DFT results

formula; space group; system; experiment; method; remark; result
orthorhombic Zr₂Co₂Al; Immm; Va_Zr[0] center, 30-site supercell; -; r2SCAN meta-GGA; -; "average outward displacement of the defect's nearest neighbors 0.007 Å; displacement d_max of the most displaced host atom 0.162 Å"
rhombohedral BaIrNiZn(11-20) surface; R3m; 4.3-Å-thick slab; -; DFT (PBEsol); -; surface energy γ 1.22 J/m²
monoclinic Rh₄Co(001) surface; C2/m; 16.8-Å-thick slab; -; r2SCAN meta-GGA; -; "electronic density of states near the Fermi level (within about 0.2 eV) 1.336 states/eV per atom; spin polarization around the Fermi energy -1.69 %; maximum local spin moment 2.194 μ_B"
monoclinic PbCd₃Se₃S; Cm; -; -; r2SCAN meta-GGA; -; mean atomic volume 28.9 Å3/atom
Y2FeCo3; P63/mmc; (10-10) surface, 8.8 Å film; -; DFT (PBEsol); -; "electronic density of states near the Fermi level (within about 0.2 eV) 1.143 states/eV per atom; spin polarization around the Fermi energy -48.81 %; maximum local spin moment 2.255 μ_B"
tetragonal Mg₄Rh₅Zn; P4/mmm; -; -; r2SCAN+SOC; -; electronic density of states near the Fermi level (within about 0.4 eV) 0.678 states/eV per atom
HfPt3Pd4; Immm; (010) surface, 6.0 Å film; -; rev-vdW-DF2; -; electronic density of states near the Fermi level (within about 0.2 eV) 1.053 states/eV per atom
Zr2Ni7; C2/m; (001) surface, 6.0 Å film; -; MACE-MPA-0 (machine-learned potential); -; surface energy γ 2.08 J/m²
trigonal Nb₂Ru(11-20) surface; P-3m1; 9.0-Å-thick slab; -; vdW-DF2; -; E_vac − EF 4.18 eV
SrMg5In2; Immm; (010) surface, 13.0 Å film; -; r2SCAN meta-GGA; -; electronic density of states near the Fermi level (within about 0.2 eV) 0.464 states/eV per atom
rhombohedral SnGe₅Si₈; R3m; Geᵢ[0] center, 42-atom cell, chemical potentials of the pure elements; -; optB88-vdW; doubtful: it includes the strain energy of another functional's geometry; E_f 3.02 eV
tetragonal WRuNi₂(100) surface; I4/mmm; 5.4-Å-thick slab; -; DFT (PBEsol); -; E_vac − EF 4.73 eV
monoclinic TiSn₂TaS₈; P2/m; nanosheet, 1-layer-thick film; -; rVV10; -; cleavage energy 0.37 J/m²
C40 CrSi2; P6222; Te substituting for Cr, 1 in 9; undoped CrSi2 (C40, P6222): band gap 0.35 eV (single crystal); HSE06 hybrid DFT; -; "calculated widest DOS gap near the Fermi level EF 0.327 eV; calculated E_LUMO − E_HOMO 0.327 eV"
TiV2MoO10; P4; neutral O vacancy (next to 1 Mo), 28-atom cell; -; DFT-LDA; doubtful: differences from other cells or methods may come from unequal k-meshes, smearings or other settings; maximum local spin moment 1.222 μ_B
Mn5Fe3Co4Sn2Si2; I-42m; -; -; DFT (PBEsol); -; bulk modulus K 219 GPa
trigonal LuPtSn; P31m; Pt_Sn[0] center, 27-atom cell, chemical potentials of the pure elements; -; r2SCAN+D3(BJ)-ATM+SOC; doubtful: it includes the strain energy of another functional's geometry; E_f 0.40 eV
stannite-type Cu₂CdSnTe₄; -; -; -; HSE06 hybrid DFT; -; calculated E_LUMO − E_HOMO 0.686 eV
SrSc2O4; Cmcm; neutral O vacancy (next to 4 Sc), 42-atom cell, from the pure elements; -; BLYP; doubtful: it includes the strain energy of another functional's geometry; E_f 6.81 eV
orthorhombic Ca₂NiCuSn₄(010) surface; Amm2; 4.4-Å-thick slab; -; r2SCAN+rVV10; -; surface energy γ 0.86 J/m²
rhombohedral SrLaPSe; R3m; Va_P[0] center, 28-site supercell; -; r2SCANh; -; maximum local spin moment 0.061 μ_B
monoclinic Y₂Sc₂AlN₅(100) surface; C2/m; 18.8-Å-thick slab; -; HSE12s; -; conduction band minimum below the vacuum level 2.65 eV
hexagonal CaNi₂; P6₃/mmc; -; -; DFT (PBEsol); -; "unit-cell edge length a 4.988 Å; unit cell dimension c 8.234 Å; crystallographic density Dx 5.896 g/cm3; average nearest-neighbor distance 2.625 Å; minimum distance between any two atoms 2.466 Å"
hexagonal Au₃Ag; P-6m2; -; -; DFT (PBEsol); -; "electronic density of states near the Fermi level (within about 0.2 eV) 0.300 states/eV per atom; average band velocity magnitude at EF 12.19 10⁵ m/s"
silver monochloride; -; (001) surface slab, slab thickness of about 8 Å; -; HSE06 hybrid DFT; -; calculated smallest direct gap 4.181 eV
K₂RbH₂F; I4/mmm; neutral Rb on the K site, relative to the pure elements, supercell of 30 atoms; -; HSE06 hybrid DFT; doubtful: it includes the strain energy of another functional's geometry; E_f 0.13 eV
hexagonal Y₃PdZn₃Si₂(10-10) surface; P-62m; 5.9-Å-thick slab; -; DFT (PBEsol); -; electronic density of states near the Fermi level (within about 0.2 eV) 0.609 states/eV per atom
Sc4Ge2N; I4/mmm; C substituting for N, 1 in 5; -; HSE06 hybrid DFT; -; substitutional energy 1.96 eV
tetragonal Ag₄CuIn(110) surface; P4/mmm; 6.3-Å-thick slab; -; optPBE-vdW; -; E_vac − EF 4.47 eV
tetragonal Sr₂Pd₄AuGa₃; P-4m2; Auᵢ[0] center, 30-atom cell, chemical potentials of the pure elements; -; MACE-MPA-0 (machine-learned potential); doubtful: a label or description may not fit the structure that was computed; E_f 0.24 eV
tetragonal Ca₅PdAg₄(101) surface; P4/mmm; 14.1-Å-thick slab; -; r2SCAN meta-GGA; -; surface energy γ 0.80 J/m²
monoclinic MoWPt₄; C2/m; -; -; LAK; -; calculated band gap 0.00 eV